Calculated properties

At the PBEsol level, Pb at the Sn position (5-fold site) in Sn3Rh4Sr2Sb (space group C222, no. 21) (1 out of 9) shows a density of states within about 0.4 eV of the Fermi level of 0.559 states/eV per atom.

At the LDA level, Y at the In position in Bi2Te3-type indium(III) telluride (1 out of 14) (remark: doubtful: the cells may differ in a second way, such as a distortion that only some of them made, so their differences needn't come from the stated change) shows a density of states within about 0.4 eV of the Fermi level of 0.274 states/eV per atom.

According to r2SCAN-L, Ta at the Hf position in MnCr3Hf2 (space group R-3m, no. 166) (1 out of 8) has a density of states within about 0.4 eV of the Fermi level of 0.870 states/eV per atom.

According to r2SCAN+SOC, Zn11Yb (space group I41/amd, no. 141) has a density of states within about 0.4 eV of the Fermi level of 0.857 states/eV per atom.

According to optB86b-vdW, Sc6GeS5 (space group C2/m, no. 12) has a density of states within about 0.4 eV of the Fermi level of 0.464 states/eV per atom.

According to OFR2, Sc4As3Te (space group Cmmm, no. 65) has a density of states within about 0.4 eV of the Fermi level of 0.304 states/eV per atom.

At the HSE06 level, TiZr4HfN6 (space group P3m1, no. 156) shows a density of states within about 0.4 eV of the Fermi level of 0.286 states/eV per atom.

According to r²SCAN, vanadium at the Ta position (8-fold site) in W4NbTa2 (space group Cm, no. 8) (1 out of 8) has a density of states within about 0.4 eV of the Fermi level of 0.654 states/eV per atom.

According to optB88-vdW, Sb substituting for Ru in RuB (space group P-6m2) (1 in 18) has a density of states within about 0.4 eV of the Fermi level of 0.305 states/eV per atom.

At the HSE06 level, Sn at the Ga position (11-fold site) in Ga5ZnY (space group P4/mmm, no. 123) (1 out of 20) shows a density of states within about 0.4 eV of the Fermi level of 0.318 states/eV per atom.

According to optPBE-vdW, a neutral missing Nb atom in Nb2Ta4C3 (space group P31m, no. 157) (27-site supercell) has a density of states within about 0.4 eV of the Fermi level of 0.447 states/eV per atom.

At the r2SCAN-L level, the neutral Y self-interstitial in CuYSi (space group P63/mmc, no. 194) (24-site supercell) shows a density of states within about 0.4 eV of the Fermi level of 0.464 states/eV per atom.

According to HSE12s, Ga substituting for Co (site 1 of 2) in Sc4FeCo3 (space group I4/mmm) (1 in 12) has a density of states within about 0.4 eV of the Fermi level of 0.280 states/eV per atom.

According to LDA, Cl at the Te position (site 2 of 2) in Y8As3Te4S (space group R-3m, no. 166) (x_Cl = 12.5%) has a density of states within about 0.4 eV of the Fermi level of 0.409 states/eV per atom.

At the OFR2 level, Mo2HfN3 (space group P6322, no. 182) shows a density of states within about 0.4 eV of the Fermi level of 0.412 states/eV per atom.

According to HSE06, Zn at the Al position (next to 4 Co and 4 Ti) in Al4Co2TaTi (space group P4mm, no. 99) (x_Zn = 12.5%) has a density of states within about 0.4 eV of the Fermi level of 0.421 states/eV per atom.

According to HSE12s, Pd4Nb (space group I4/m, no. 87) has a density of states within about 0.4 eV of the Fermi level of 0.537 states/eV per atom.

According to r2SCAN+rVV10, a neutral Mo vacancy (site 2 of 3) in TiMo3Te8 (space group Pmm2) (24-atom cell) has a density of states within about 0.4 eV of the Fermi level of 0.665 states/eV per atom.

At the r²SCAN level, a neutral Zr vacancy (site 3 of 3) in Zr5C4N (space group C2/m) (30-atom cell) shows a density of states within about 0.4 eV of the Fermi level of 0.258 states/eV per atom.

At the r2SCAN+rVV10 level, Al8CaSr3 (space group P3m1, no. 156) shows a density of states within about 0.4 eV of the Fermi level of 0.452 states/eV per atom.

According to r²SCAN, a neutral Se-on-Te antisite defect (site 4 of 5) in Sb4SeTe5 (space group Imm2, no. 44) (30-site supercell) (remark: doubtful: the cells may differ in a second way, such as a distortion that only some of them made, so their differences needn't come from the stated change) has a density of states within about 0.4 eV of the Fermi level of 0.502 states/eV per atom.

At the r²SCAN level, vanadium at the Fe position (12-fold site) in Ga2Fe6N (space group P4/mmm, no. 123) (1 out of 24) (remark: doubtful) shows a density of states within about 0.4 eV of the Fermi level of 0.557 states/eV per atom, a spin polarisation near the Fermi level of -43.35 %, a net spin moment of the cell of 54.14 μB and a largest spin moment on one atom of 2.776 μB.

According to PBEsol, Pd at the Pt position (next to 12 Pt) in SnPt7 (space group Fm-3m, no. 225) (1 out of 28) has a density of states within about 0.4 eV of the Fermi level of 0.985 states/eV per atom.

According to AM05, Al2GaZnMg (space group I4mm, no. 107) has a density of states within about 0.4 eV of the Fermi level of 0.237 states/eV per atom.

At the vdW-DF-cx level, Mg2Pd3Sn (space group C2/m) shows a density of states within about 0.4 eV of the Fermi level of 0.364 states/eV per atom.

At the PBEsol level, a neutral Pt-on-Mg antisite defect in Pt3Mg (space group I4/mmm, no. 139) (32-site supercell) shows a density of states within about 0.4 eV of the Fermi level of 0.775 states/eV per atom.

According to PBEsol, a neutral Si vacancy in CoAl6Si2 (space group P31m) (27-atom cell) has a density of states within about 0.4 eV of the Fermi level of 0.327 states/eV per atom.

According to HISS, a neutral O interstitial defect in hexagonal Nb5Ge3 (32-site supercell) has a density of states within about 0.4 eV of the Fermi level of 0.434 states/eV per atom.

According to r2SCAN+SOC, Cu4AuZr (space group F-43m, no. 216) has a density of states within about 0.4 eV of the Fermi level of 0.429 states/eV per atom.

According to r²SCAN, MoNb3 (space group Fm-3m, no. 225) has a density of states within about 0.4 eV of the Fermi level of 1.076 states/eV per atom.

At the HSE06 level, Sb at the Sn position in SnFe2ScO6 (space group R3, no. 146) (1 out of 4) shows a density of states within about 0.4 eV of the Fermi level of 0.025 states/eV per atom, a spin polarisation near the Fermi level of 11.67 % and a largest spin moment on one atom of 4.113 μB.

At the AM05 level, rock-salt scandium nitride shows a density of states within about 0.4 eV of the Fermi level of 0.043 states/eV per atom.